The band of the bend of GeH bonded to two Si (mixed with the bend of H bonded to Ge and Si; the higher in wavenumber of 2 such; one mode per cell) at the reacting site after the step Cl* + H* → HCl(g) (with both atoms from the first of two neighbouring top atoms that aren't dimerised (SiH-Cl and GeH-H); each site atom also has an outer H) on otherwise H-terminated Si(001)-2×1 (lateral cell size 2.4 nm²) was studied in r²SCAN+rVV10 (remark: the product may have lower forms), where its ν̃_harm equals 568 1/cm and its harmonic wavenumber ν̃ of the deuterated analogue (D instead of H) equals 403 1/cm.
The band of the torsion of OH bonded to Si (2 modes per cell) at the reacting site before the step Hf-O-H* + ZrCl4 → Hf-O-ZrCl3* + HCl (earlier: HfCl4 binds at O-H and loses Cl as HCl, then H2O replaces the grafted group's Cl with OH, releasing HCl (three times)) on hydroxylated (101) face of α-cristobalite SiO2 with 4.9 OH nm⁻² present as single silanols (lateral cell size 1.6 nm²) was studied in r²SCAN+rVV10 (remark: such values missed their lab check in r2SCAN+rVV10), where its ω_harm (intensity-weighted mean) equals 828 1/cm.
Within DFT-r2SCAN, hafnium-site titanium neighboring a nitrogen interstitial in monoclinic HfO2 (charge +3, C1 symmetry, local vibrational mode: the highest of 2) (remark: its lab check passed, but had no case like this; the structure may be metastable in r2SCAN) is found to have a ν_harm of 994 1/cm, a harmonic mode frequency ω at a supercell size of 96 sites of 996 1/cm and a harmonic vibrational frequency with the defect's ¹⁴N replaced by ¹⁵N of 971 1/cm.
N on Si's site in β-Si3N4 [P63/m] (charge 0, C1 symmetry, local vibrational mode: the 3rd highest of 3 found about its light atoms, mainly a stretch of N-N, in a phonon gap) was studied in DFT-r2SCAN (remark: its lab check passed, but had no case like this; further local modes may be missing; may lie within the host's longitudinal optical band), where its ν_harm equals 762 1/cm and its harmonic vibrational frequency with the defect's ¹⁴N replaced by ¹⁵N equals 758 1/cm.